Relaxed structures from a DFT study of Ge on Al's site next to Mg on Al's site in AlN (P63mc)

They can include metastable forms and reference structures, such as a clean host or a free molecule. Learned potentials proposed many of the starting structures, and made any amorphous part.

A periodic cell (Al148GeMgN150, charge +1, net moment 1 μB), relaxed in DD-r2SCAN (23.6% exact exchange):
300
Lattice="15.468 0 0 -7.734 13.3956 0 0 0 14.8518" pbc="T T T"
Al 0.007 1.795 0.002
Al 3.093 1.787 0
Al 6.179 1.791 0
Al 9.255 1.805 0.008
Al 12.396 1.8 0.008
Al 1.546 4.466 -0.001
Al 4.639 4.465 0
Al 10.826 4.471 0.001
Al -3.096 7.145 -0.001
Al 3.089 7.133 0.002
Al 6.19 7.139 0.001
Al 9.281 7.145 0
Al -4.641 9.823 0
Al -1.553 9.821 0.001
Al 1.545 9.797 0.008
Al 4.637 9.775 0.024
Al 7.736 9.822 0.004
Al -6.182 12.502 0.001
Al -0.03 12.515 0.008
Ge 3.07 12.516 0.017
Al 6.227 12.53 0.024
N 0.013 1.81 1.891
N 3.096 1.788 1.89
N 6.185 1.787 1.89
N 9.267 1.806 1.889
N 12.371 1.787 1.892
N -1.549 4.468 1.889
N 1.546 4.465 1.889
N 4.64 4.462 1.89
N 7.734 4.464 1.888
N 10.827 4.467 1.891
N -3.094 7.145 1.889
N -0.003 7.145 1.889
N 3.079 7.121 1.891
N 6.198 7.122 1.89
N 9.283 7.143 1.891
N 4.636 9.698 1.88
N -4.639 9.822 1.891
N -1.549 9.823 1.891
N 1.544 9.825 1.892
N 7.735 9.823 1.895
N -6.162 12.504 1.89
N -3.093 12.503 1.888
N -0.024 12.504 1.889
N 2.978 12.569 1.854
N 6.293 12.569 1.88
Mg 4.654 11.602 2.386
Al 1.55 0.895 2.472
Al 4.638 0.893 2.474
Al 7.725 0.898 2.477
Al 10.809 0.934 2.48
Al 13.944 0.912 2.475
Al 0.003 3.583 2.476
Al 3.092 3.573 2.473
Al 6.186 3.574 2.474
Al 9.276 3.587 2.478
Al 12.375 3.581 2.477
Al 1.539 6.243 2.476
Al 4.64 6.247 2.472
Al 7.74 6.245 2.475
Al -1.55 6.253 2.475
Al 10.829 6.254 2.476
Al -3.096 8.928 2.476
Al -0.007 8.926 2.477
Al 3.088 8.9 2.475
Al 6.193 8.905 2.471
Al 9.283 8.929 2.475
Al -4.632 11.607 2.475
Al -1.562 11.606 2.478
Al 1.502 11.605 2.48
Al 7.759 11.617 2.471
N 1.547 0.893 4.366
N 4.641 0.892 4.366
N 7.734 0.892 4.368
N 10.823 0.896 4.365
N 13.925 0.906 4.371
N -0.001 3.579 4.368
N 3.092 3.573 4.366
N 6.188 3.572 4.366
N 9.281 3.575 4.368
N 12.373 3.572 4.367
N 1.541 6.248 4.368
N 7.739 6.246 4.367
N -1.549 6.252 4.366
N 4.64 6.251 4.366
N 10.829 6.251 4.366
N -3.093 8.929 4.367
N -0.001 8.931 4.367
N 3.084 8.92 4.371
N 6.196 8.919 4.37
N 9.283 8.929 4.367
N -4.634 11.607 4.367
N -1.549 11.607 4.368
N 1.542 11.611 4.365
N 7.748 11.608 4.37
N 4.641 11.609 4.588
Al 3.095 1.787 4.95
Al 4.64 4.463 4.95
Al 0.01 1.8 4.953
Al 6.183 1.788 4.951
Al 9.271 1.798 4.956
Al 12.377 1.793 4.956
Al -1.547 4.469 4.952
Al 1.547 4.465 4.953
Al 7.733 4.465 4.953
Al 10.828 4.469 4.953
Al -3.094 7.144 4.952
Al -0.003 7.142 4.952
Al 3.087 7.128 4.953
Al 6.194 7.129 4.951
Al 9.283 7.143 4.951
Al 4.642 9.735 4.971
Al -4.638 9.822 4.951
Al -1.55 9.821 4.953
Al 1.542 9.817 4.956
Al 7.741 9.819 4.953
Al -6.171 12.504 4.951
Al -3.094 12.504 4.953
Al -0.016 12.505 4.956
Al 3.023 12.543 4.988
Al 6.264 12.545 4.971
N 0 1.787 6.843
N 3.094 1.786 6.841
N 6.187 1.786 6.842
N 9.281 1.785 6.845
N 12.372 1.786 6.846
N -1.547 4.465 6.843
N 1.547 4.465 6.843
N 4.64 4.465 6.841
N 7.733 4.464 6.843
N 10.827 4.465 6.843
N -3.094 7.144 6.842
N -0.001 7.144 6.843
N 3.093 7.143 6.843
N 6.187 7.143 6.843
N 9.28 7.144 6.842
N -4.64 9.824 6.842
N -1.547 9.824 6.843
N 1.546 9.825 6.846
N 7.734 9.823 6.844
N -6.186 12.503 6.842
N -3.093 12.503 6.843
N 0.001 12.502 6.845
N 4.64 9.821 6.85
N 3.091 12.504 6.859
N 6.189 12.504 6.85
Al 1.549 0.894 7.427
Al 4.639 0.894 7.427
Al 7.73 0.895 7.429
Al 10.827 0.906 7.44
Al 13.923 0.904 7.434
Al 0.001 3.575 7.428
Al 3.094 3.572 7.426
Al 6.186 3.572 7.427
Al 9.28 3.576 7.428
Al 12.374 3.578 7.428
Al 1.544 6.249 7.428
Al 4.64 6.248 7.427
Al 7.735 6.25 7.427
Al -1.548 6.252 7.427
Al 10.827 6.253 7.427
Al -3.095 8.929 7.427
Al -0.005 8.927 7.428
Al 3.084 8.923 7.434
Al 6.198 8.923 7.433
Al 9.284 8.928 7.426
Al -4.639 11.609 7.427
Al -1.551 11.608 7.428
Al 1.535 11.603 7.44
Al 4.644 11.607 7.437
Al 7.745 11.604 7.433
N 1.546 0.893 9.317
N 4.64 0.893 9.317
N 7.733 0.893 9.319
N 10.827 0.893 9.327
N 13.921 0.892 9.322
N -0.001 3.572 9.318
N 3.093 3.572 9.317
N 6.186 3.572 9.317
N 9.28 3.572 9.318
N 12.374 3.573 9.318
N -1.548 6.252 9.317
N 1.546 6.252 9.318
N 4.64 6.251 9.317
N 7.733 6.252 9.317
N 10.827 6.252 9.317
N -3.095 8.93 9.317
N -0.001 8.93 9.318
N 3.094 8.931 9.322
N 6.185 8.931 9.321
N 9.28 8.931 9.316
N -4.641 11.609 9.317
N -1.548 11.61 9.318
N 1.546 11.61 9.327
N 4.641 11.609 9.323
N 7.732 11.61 9.321
Al 0.004 1.788 9.902
Al 3.093 1.787 9.901
Al 6.183 1.788 9.901
Al 9.275 1.791 9.9
Al 12.377 1.792 9.901
Al -1.546 4.467 9.901
Al 1.547 4.465 9.901
Al 4.639 4.465 9.901
Al 7.732 4.467 9.9
Al 10.827 4.468 9.9
Al -3.095 7.145 9.901
Al -0.002 7.143 9.901
Al 3.093 7.14 9.902
Al 6.186 7.141 9.902
Al 9.281 7.145 9.901
Al -4.641 9.823 9.901
Al -1.55 9.822 9.9
Al 1.543 9.818 9.901
Al 4.641 9.821 9.907
Al 7.736 9.822 9.903
Al -6.185 12.504 9.902
Al -3.096 12.504 9.9
Al -0.007 12.505 9.9
Al 3.095 12.502 9.899
Al 6.19 12.503 9.907
N 0 1.786 11.792
N 3.092 1.786 11.792
N 6.186 1.786 11.793
N 9.279 1.787 11.795
N 12.373 1.787 11.795
N -1.548 4.466 11.792
N 1.546 4.465 11.791
N 4.639 4.466 11.792
N 7.733 4.465 11.791
N 10.827 4.466 11.791
N -3.095 7.145 11.791
N -0.001 7.145 11.792
N 3.093 7.144 11.792
N 6.186 7.145 11.792
N 9.28 7.145 11.791
N -4.642 9.823 11.791
N -1.548 9.823 11.791
N 1.545 9.824 11.795
N 4.639 9.828 11.803
N 7.733 9.824 11.791
N -6.189 12.503 11.792
N -3.095 12.503 11.791
N -0.001 12.503 11.795
N 3.095 12.501 11.799
N 6.182 12.501 11.803
Al 10.826 0.898 12.341
Al 1.542 11.608 12.341
Al 1.547 0.894 12.377
Al 4.638 0.894 12.375
Al 7.728 0.896 12.373
Al 13.925 0.898 12.374
Al 0 3.574 12.374
Al 3.092 3.573 12.376
Al 6.185 3.574 12.375
Al 9.279 3.578 12.371
Al 12.374 3.578 12.373
Al 1.545 6.25 12.374
Al -1.549 6.252 12.374
Al 4.64 6.25 12.377
Al 7.734 6.252 12.374
Al 10.826 6.254 12.375
Al -3.096 8.93 12.375
Al -0.006 8.928 12.373
Al 3.091 8.924 12.374
Al 6.191 8.927 12.375
Al 9.281 8.93 12.376
Al -4.641 11.609 12.374
Al -1.553 11.607 12.371
Al 4.641 11.609 12.368
Al 7.738 11.607 12.375
N 1.545 0.892 14.268
N 4.64 0.892 14.266
N 7.734 0.893 14.268
N 10.824 0.878 14.261
N 13.92 0.902 14.262
N -0.003 3.576 14.264
N 3.092 3.573 14.267
N 6.188 3.573 14.266
N 9.284 3.571 14.263
N 12.368 3.569 14.266
N -1.55 6.253 14.265
N 1.542 6.251 14.264
N 4.64 6.253 14.268
N 7.736 6.251 14.264
N 10.827 6.252 14.266
N -3.094 8.931 14.266
N -0.001 8.937 14.266
N 3.085 8.927 14.262
N 6.189 8.933 14.262
N 9.28 8.931 14.267
N -4.639 11.607 14.264
N -1.544 11.607 14.263
N 1.557 11.619 14.261
N 4.614 11.624 14.308
N 7.732 11.606 14.262
Al 7.732 4.469 14.85
Al -3.098 12.502 14.85
Al -1.547 4.469 14.85
Al -0.003 7.142 14.85

A periodic cell (Al148GeMgN150), relaxed in DD-r2SCAN (23.6% exact exchange):
300
Lattice="15.468 0 0 -7.734 13.3956 0 0 0 14.8518" pbc="T T T"
Al 0.001 1.785 0
Al 3.094 1.786 -0.001
Al 6.186 1.785 0
Al 9.279 1.784 -0.001
Al 12.373 1.783 0
Al -1.546 4.462 -0.001
Al 1.548 4.465 -0.001
Al 4.639 4.465 0
Al 7.731 4.464 0
Al 3.093 7.146 0.001
Al 6.184 7.145 0
Al 9.276 7.146 0
Al -1.543 9.828 0.01
Al 4.639 9.824 -0.001
Al 7.731 9.825 0
Al -6.188 12.503 0
Al 3.092 12.501 0
Al 6.186 12.502 0
N -0.001 1.786 1.892
N 3.091 1.788 1.888
N 6.187 1.786 1.891
N 9.283 1.788 1.889
N 12.374 1.786 1.892
N -1.548 4.463 1.895
N 1.546 4.463 1.889
N 4.639 4.465 1.891
N 7.733 4.465 1.891
N 10.826 4.463 1.893
N -3.096 7.135 1.877
N -0.001 7.134 1.879
N 3.092 7.145 1.892
N 6.187 7.144 1.892
N 9.28 7.143 1.896
N -4.647 9.826 1.883
N -1.548 9.824 1.907
N 1.555 9.828 1.875
N 4.643 9.824 1.889
N 7.732 9.824 1.89
N -6.189 12.503 1.892
N -3.103 12.509 1.874
N 0.009 12.509 1.874
N 3.096 12.504 1.89
N 6.187 12.503 1.891
Al 10.827 6.248 2.443
Al -1.545 6.254 2.439
Al 1.548 0.893 2.474
Al 4.638 0.893 2.476
Al 7.734 0.891 2.476
Al 10.826 0.891 2.475
Al 13.921 0.891 2.474
Al 0.003 3.57 2.472
Al 3.093 3.571 2.475
Al 6.185 3.57 2.475
Al 9.277 3.568 2.472
Al 12.374 3.567 2.472
Al 1.547 6.249 2.474
Al 7.729 6.249 2.473
Al 4.638 6.251 2.475
Al -3.104 8.925 2.45
Al 0.018 8.926 2.483
Al 3.093 8.934 2.477
Al 6.185 8.932 2.475
Al 9.277 8.935 2.475
Al -4.636 11.613 2.471
Al -1.546 11.633 2.483
Al 1.544 11.609 2.473
Al 4.639 11.609 2.475
Al 7.733 11.61 2.475
N -3.205 8.844 4.328
N 0.11 8.866 4.326
N -1.55 11.742 4.325
N 1.544 0.894 4.367
N 4.625 0.917 4.366
N 7.747 0.918 4.365
N 10.83 0.896 4.367
N 13.922 0.894 4.366
N -0.005 3.576 4.366
N 3.091 3.573 4.366
N 6.187 3.576 4.366
N 9.283 3.579 4.365
N 12.374 3.571 4.367
N 1.55 6.227 4.366
N 4.642 6.249 4.366
N 7.737 6.248 4.366
N 10.834 6.237 4.369
N -1.573 6.26 4.367
N 3.118 8.93 4.366
N 6.188 8.929 4.366
N 9.259 8.929 4.367
N -4.637 11.603 4.365
N 1.548 11.612 4.365
N 4.643 11.612 4.367
N 7.734 11.611 4.367
Al 6.186 1.786 4.947
Al 4.638 4.464 4.95
Ge -3.11 7.144 4.95
Al 3.093 7.146 4.946
Al 6.183 7.145 4.949
Mg -1.527 9.843 4.94
Al 1.557 9.814 4.944
Al -6.184 12.502 4.949
Al -3.084 12.521 4.946
Al -0.007 12.519 4.943
Al 3.09 12.5 4.949
Al 0 1.783 4.95
Al 3.09 1.792 4.953
Al 9.283 1.789 4.952
Al 12.375 1.778 4.951
Al -1.549 4.444 4.958
Al 10.825 4.434 4.96
Al 1.551 4.458 4.955
Al 7.73 4.462 4.952
Al 0.036 7.159 4.953
Al 9.258 7.156 4.955
Al -4.668 9.823 4.954
Al 4.645 9.825 4.952
Al 7.723 9.828 4.953
Al 6.187 12.503 4.951
N -0.002 1.787 6.841
N 3.09 1.789 6.845
N 6.187 1.788 6.841
N 9.284 1.79 6.843
N 12.375 1.788 6.842
N -1.55 4.467 6.842
N 1.545 4.463 6.845
N 4.639 4.466 6.842
N 7.735 4.466 6.842
N 10.828 4.465 6.844
N -3.099 7.139 6.823
N -0.002 7.139 6.843
N 3.092 7.143 6.84
N 6.188 7.144 6.841
N 9.282 7.143 6.84
N -4.645 9.819 6.844
N 1.55 9.822 6.844
N 4.643 9.824 6.844
N 7.732 9.823 6.844
N -6.188 12.502 6.841
N -3.097 12.507 6.845
N 0.002 12.508 6.844
N 3.095 12.504 6.842
N 6.187 12.504 6.842
N -1.55 9.821 6.972
Al 1.547 0.892 7.426
Al 4.64 0.893 7.425
Al 7.733 0.892 7.424
Al 10.826 0.891 7.426
Al 13.921 0.892 7.427
Al 0.003 3.569 7.429
Al 3.094 3.572 7.428
Al 6.185 3.571 7.425
Al 9.276 3.568 7.431
Al 12.374 3.567 7.433
Al -1.526 6.244 7.439
Al 7.728 6.25 7.428
Al 10.806 6.239 7.442
Al 1.549 6.251 7.428
Al 4.638 6.251 7.424
Al -0.003 8.938 7.439
Al 3.092 8.932 7.424
Al 6.185 8.931 7.428
Al 9.277 8.934 7.432
Al -4.637 11.613 7.425
Al -1.546 11.608 7.436
Al 1.543 11.608 7.422
Al 4.639 11.61 7.426
Al 7.734 11.611 7.426
Al -3.088 8.96 7.453
N 1.545 0.893 9.317
N 4.638 0.897 9.318
N 7.735 0.898 9.317
N 10.828 0.895 9.317
N 13.921 0.894 9.318
N -0.003 3.573 9.318
N 3.093 3.573 9.319
N 6.187 3.574 9.316
N 9.281 3.575 9.319
N 12.374 3.572 9.32
N 1.546 6.248 9.318
N -1.554 6.254 9.318
N 4.641 6.251 9.316
N 7.735 6.252 9.317
N 10.829 6.251 9.319
N -3.111 8.915 9.336
N 0.014 8.921 9.336
N 3.097 8.929 9.317
N 6.187 8.929 9.318
N 9.277 8.929 9.32
N -4.641 11.607 9.319
N -1.548 11.626 9.335
N 1.547 11.61 9.318
N 4.641 11.61 9.317
N 7.733 11.609 9.317
Al -0.001 1.785 9.903
Al 3.093 1.787 9.901
Al 6.187 1.786 9.9
Al 9.28 1.786 9.902
Al 12.374 1.784 9.904
Al -1.548 4.464 9.906
Al 1.547 4.465 9.903
Al 4.64 4.466 9.901
Al 7.732 4.465 9.903
Al 10.827 4.462 9.908
Al -3.097 7.143 9.924
Al 0.004 7.145 9.909
Al 3.094 7.145 9.9
Al 6.185 7.145 9.902
Al 9.277 7.146 9.907
Al -4.647 9.824 9.911
Al -1.545 9.825 9.877
Al 1.551 9.824 9.904
Al 4.64 9.824 9.9
Al 7.731 9.825 9.903
Al -6.188 12.502 9.901
Al -3.094 12.507 9.904
Al 0.001 12.506 9.903
Al 3.093 12.502 9.899
Al 6.186 12.502 9.902
N -0.001 1.786 11.793
N 3.092 1.787 11.791
N 6.187 1.788 11.79
N 9.282 1.788 11.792
N 12.374 1.787 11.794
N -1.548 4.464 11.794
N 1.546 4.464 11.793
N 4.64 4.466 11.792
N 7.733 4.466 11.794
N 10.827 4.465 11.796
N -3.095 7.14 11.807
N -0.001 7.14 11.798
N 3.094 7.144 11.791
N 6.187 7.144 11.793
N 9.28 7.143 11.795
N -4.644 9.824 11.799
N -1.549 9.823 11.782
N 1.55 9.824 11.795
N 4.641 9.824 11.791
N 7.733 9.824 11.793
N -6.19 12.504 11.791
N -3.097 12.505 11.795
N 0.002 12.505 11.794
N 3.096 12.504 11.79
N 6.187 12.503 11.792
Al 1.547 0.893 12.376
Al 4.64 0.895 12.375
Al 7.733 0.894 12.375
Al 10.827 0.892 12.376
Al 13.921 0.892 12.377
Al 0.001 3.571 12.378
Al 3.094 3.572 12.376
Al 6.186 3.571 12.377
Al 9.278 3.571 12.378
Al 12.374 3.57 12.379
Al -1.545 6.248 12.382
Al 10.824 6.25 12.383
Al 1.549 6.251 12.377
Al 4.639 6.251 12.377
Al 7.731 6.251 12.379
Al -3.09 8.936 12.376
Al -0.003 8.934 12.371
Al 3.094 8.93 12.375
Al 6.186 8.931 12.377
Al 9.278 8.931 12.379
Al -4.642 11.612 12.376
Al -1.547 11.608 12.369
Al 1.548 11.611 12.374
Al 4.64 11.61 12.376
Al 7.733 11.61 12.377
N 1.546 0.893 14.267
N 4.64 0.897 14.263
N 7.733 0.897 14.263
N 10.827 0.893 14.267
N 13.921 0.893 14.268
N 0 3.571 14.269
N 3.093 3.572 14.266
N 6.186 3.573 14.268
N 9.279 3.572 14.268
N 12.374 3.571 14.27
N -1.546 6.247 14.269
N 10.823 6.249 14.273
N 1.549 6.25 14.266
N 4.64 6.251 14.268
N 7.732 6.251 14.27
N -3.092 8.933 14.27
N -0.002 8.932 14.264
N 3.096 8.929 14.264
N 6.187 8.93 14.267
N 9.278 8.929 14.269
N -4.644 11.611 14.263
N -1.547 11.609 14.262
N 1.549 11.612 14.26
N 4.641 11.61 14.266
N 7.733 11.61 14.268
Al 10.825 4.461 14.85
Al -3.093 7.144 14.838
Al 0.003 7.146 14.844
Al -4.643 9.828 14.846
Al 1.549 9.826 14.845
Al -3.094 12.505 14.845
Al 0.002 12.504 14.845

A periodic cell (Al148GeMgN150, charge -2), relaxed in DD-r2SCAN (23.6% exact exchange):
300
Lattice="15.468 0 0 -7.734 13.3956 0 0 0 14.8518" pbc="T T T"
Al 3.096 1.783 0
Al 1.544 4.465 0.001
Al 4.636 4.469 0.003
Al -3.094 7.14 0.003
Al 3.096 7.149 0.001
Al 9.282 7.144 -0.001
Al -6.194 12.504 0
Ge 3.142 12.507 0.046
N -0.012 1.781 1.891
N 3.09 1.787 1.892
N 6.192 1.786 1.895
N 9.298 1.777 1.889
N 12.354 1.774 1.89
N -1.548 4.463 1.889
N 1.544 4.465 1.892
N 4.636 4.468 1.894
N 7.734 4.465 1.888
N 10.829 4.466 1.893
N -3.095 7.141 1.894
N 0 7.144 1.889
N 6.185 7.146 1.888
N 9.28 7.144 1.891
N 3.093 7.152 1.895
N -4.643 9.822 1.891
N -1.551 9.818 1.897
N 1.548 9.84 1.898
N 4.638 9.843 1.884
N 7.731 9.824 1.89
N -6.195 12.504 1.891
N -3.101 12.502 1.892
N 6.168 12.493 1.891
N 0.008 12.491 2.036
Al 1.541 0.892 2.471
Al 4.647 0.889 2.469
Al 7.75 0.875 2.493
Al 13.898 0.881 2.478
Al -0.005 3.568 2.472
Al 3.092 3.571 2.474
Al 6.188 3.567 2.471
Al 9.281 3.56 2.472
Al 12.371 3.562 2.474
Al 7.732 6.25 2.47
Al 10.826 6.248 2.476
Al -1.546 6.25 2.472
Al 1.546 6.256 2.473
Al 4.638 6.255 2.474
Al -3.092 8.931 2.475
Al 0.003 8.938 2.473
Al 6.178 8.937 2.472
Al 9.278 8.932 2.473
Al 3.091 8.953 2.48
Al -4.642 11.612 2.471
Al -1.541 11.615 2.488
Al 7.723 11.613 2.475
Al 10.817 0.89 2.589
Al 1.509 11.598 2.64
Al 4.633 11.61 2.586
N 3.071 12.49 2.799
N 1.547 0.895 4.364
N 4.634 0.895 4.367
N 7.73 0.913 4.398
N 13.922 0.894 4.374
N 0.002 3.574 4.364
N 3.091 3.573 4.366
N 6.181 3.579 4.365
N 9.266 3.598 4.366
N 12.389 3.595 4.365
N -1.549 6.25 4.363
N 1.545 6.246 4.365
N 4.64 6.248 4.366
N 7.734 6.253 4.362
N 10.826 6.254 4.366
N -3.101 8.925 4.368
N -0.015 8.903 4.369
N 3.094 8.924 4.378
N 6.198 8.906 4.364
N 9.28 8.929 4.365
N -4.648 11.608 4.364
N -1.594 11.6 4.389
N 7.758 11.61 4.366
N 10.826 1.034 4.494
N 1.429 11.527 4.54
N 4.762 11.538 4.491
Al 3.089 12.499 4.742
Al 0 1.787 4.946
Al 3.093 1.787 4.947
Al -1.542 4.472 4.949
Al 1.547 4.464 4.949
Al 4.637 4.465 4.949
Al 7.727 4.473 4.947
Al 10.826 4.464 4.944
Al -3.095 7.143 4.947
Al -0.006 7.134 4.949
Al 3.093 7.14 4.948
Al 6.19 7.136 4.948
Al 9.279 7.144 4.947
Al -4.642 9.824 4.946
Al 7.731 9.824 4.944
Al -6.181 12.504 4.948
Al 6.182 1.792 4.951
Al 9.262 1.822 4.993
Al 12.389 1.818 4.986
Al -1.55 9.821 4.951
Al 1.526 9.781 5.001
Al 4.659 9.792 4.987
Al -3.11 12.503 4.954
Al -0.047 12.504 4.972
Al 6.222 12.501 4.986
N 0.011 1.794 6.837
N 3.09 1.789 6.839
N 6.17 1.797 6.842
N -1.542 4.471 6.841
N 1.547 4.464 6.841
N 4.637 4.465 6.84
N 7.727 4.473 6.839
N 10.828 4.47 6.837
N -3.094 7.143 6.841
N -0.003 7.133 6.842
N 3.093 7.128 6.839
N 6.189 7.137 6.841
N 9.28 7.145 6.84
N -4.643 9.823 6.84
N -1.551 9.817 6.845
N 7.736 9.821 6.838
N -6.182 12.505 6.841
N -3.107 12.506 6.846
N 3.097 12.504 6.783
N 9.255 1.809 6.874
N 12.402 1.807 6.867
N 1.543 9.782 6.879
N 4.644 9.789 6.868
N -0.035 12.518 6.864
N 6.217 12.516 6.867
Al 1.55 11.616 7.349
Al 1.548 0.894 7.425
Al 4.635 0.895 7.425
Al 7.717 0.899 7.427
Al 10.828 0.884 7.358
Al 13.935 0.902 7.428
Al 0.001 3.574 7.426
Al 3.093 3.572 7.426
Al 6.184 3.576 7.425
Al 9.277 3.585 7.429
Al 12.377 3.583 7.429
Al 1.545 6.248 7.427
Al 4.641 6.248 7.426
Al -1.548 6.251 7.429
Al 7.733 6.251 7.428
Al 10.827 6.252 7.424
Al -3.096 8.93 7.425
Al -0.01 8.919 7.434
Al 3.094 8.912 7.433
Al 6.195 8.922 7.43
Al 9.281 8.93 7.425
Al -4.643 11.609 7.428
Al -1.557 11.609 7.428
Al 4.631 11.614 7.36
Al 7.744 11.607 7.429
N 1.549 0.894 9.317
N 4.634 0.895 9.312
N 7.72 0.898 9.308
N 10.831 0.904 9.267
N 13.935 0.901 9.307
N 0.001 3.575 9.318
N 3.093 3.573 9.317
N 6.186 3.578 9.314
N 9.28 3.592 9.31
N 12.376 3.589 9.312
N 1.545 6.249 9.318
N 4.641 6.249 9.317
N -1.547 6.252 9.319
N 7.735 6.253 9.319
N 10.827 6.256 9.315
N -3.099 8.928 9.314
N -0.013 8.92 9.314
N 3.095 8.914 9.31
N 6.201 8.922 9.314
N 9.284 8.929 9.317
N -4.642 11.607 9.317
N -1.558 11.604 9.315
N 1.54 11.607 9.269
N 4.651 11.604 9.27
N 7.748 11.602 9.312
Al 3.095 12.505 9.822
Al 0.002 1.787 9.904
Al 3.094 1.785 9.905
Al 6.183 1.787 9.899
Al 9.279 1.79 9.855
Al 12.376 1.789 9.861
Al -1.547 4.467 9.905
Al 1.547 4.466 9.905
Al 4.641 4.465 9.904
Al 7.733 4.466 9.906
Al 10.827 4.469 9.902
Al -3.094 7.146 9.904
Al -0.001 7.145 9.908
Al 3.093 7.142 9.905
Al 6.188 7.143 9.905
Al 9.281 7.145 9.903
Al -4.639 9.824 9.905
Al -1.549 9.822 9.901
Al 1.545 9.824 9.861
Al 4.641 9.82 9.862
Al 7.737 9.822 9.903
Al -6.185 12.502 9.905
Al -3.094 12.504 9.901
Al 0.001 12.502 9.88
Al 6.191 12.503 9.86
N 9.275 1.801 11.728
N 12.391 1.797 11.743
N 1.55 9.807 11.74
N 4.641 9.806 11.744
N 3.11 12.511 11.697
N 6.205 12.512 11.741
N 0.004 1.789 11.792
N 3.091 1.788 11.794
N 6.174 1.794 11.777
N -1.545 4.468 11.794
N 1.547 4.466 11.795
N 4.638 4.467 11.792
N 7.732 4.467 11.794
N 10.83 4.468 11.789
N -3.094 7.144 11.792
N 0.001 7.143 11.797
N 3.094 7.138 11.792
N 6.188 7.142 11.794
N 9.282 7.145 11.794
N -4.639 9.824 11.795
N -1.547 9.815 11.78
N 7.735 9.824 11.792
N -6.186 12.504 11.792
N -3.101 12.508 11.781
N -0.001 12.507 11.77
Al 10.825 0.901 12.281
Al 1.574 11.609 12.307
Al 4.648 11.608 12.284
Al 1.547 0.893 12.379
Al 4.645 0.892 12.379
Al 7.741 0.907 12.369
Al 13.914 0.89 12.355
Al -0.001 3.572 12.379
Al 3.094 3.572 12.38
Al 6.186 3.569 12.382
Al 9.283 3.562 12.372
Al 12.374 3.564 12.371
Al 7.734 6.25 12.38
Al 10.829 6.25 12.38
Al -1.546 6.254 12.38
Al 1.548 6.253 12.381
Al 4.639 6.251 12.38
Al -3.088 8.932 12.383
Al 0.009 8.943 12.371
Al 3.092 8.937 12.36
Al 6.18 8.935 12.37
Al 9.281 8.933 12.381
Al -4.637 11.613 12.383
Al -1.548 11.607 12.385
Al 7.727 11.615 12.371
N 10.825 0.966 14.125
N 1.677 11.543 14.132
N 4.727 11.566 14.125
N 7.74 1.021 14.215
N -1.644 11.552 14.229
N 1.542 0.897 14.27
N 4.638 0.897 14.269
N 13.914 0.89 14.253
N 0 3.571 14.269
N 3.09 3.573 14.27
N 6.173 3.593 14.269
N 9.291 3.598 14.262
N 12.381 3.573 14.265
N 1.548 6.249 14.271
N -1.543 6.252 14.27
N 4.639 6.251 14.269
N 7.734 6.254 14.269
N 10.83 6.252 14.269
N -3.102 8.911 14.271
N 0.012 8.938 14.265
N 3.109 8.914 14.257
N 6.192 8.924 14.262
N 9.28 8.93 14.269
N -4.662 11.611 14.27
N 7.736 11.613 14.264
Al -0.012 1.781 14.849
Al 6.205 1.792 14.844
Al 9.285 1.792 14.831
Al 12.353 1.772 14.841
Al 7.735 4.462 14.846
Al 6.186 7.145 14.849
Al 0.004 7.157 14.849
Al -4.637 9.826 14.849
Al -1.553 9.831 14.847
Al 1.576 9.847 14.844
Al 4.643 9.836 14.834
Al 7.731 9.827 14.847
Al -3.091 12.49 14.845
Mg 0.039 12.499 14.844
Al 6.173 12.494 14.843
Al -1.547 4.464 14.85
Al 10.832 4.465 14.85
